Calculated properties

Crystal  Functional  Remark  Enthalpy of activation at 298 K (one step) [kJ/mol]
the gas-phase reaction BH2(OH) → BH + H2O  ωB97M(2)//PBE0-D3(BJ)  not checked against measurements; the saddle lies below the separated products  479.0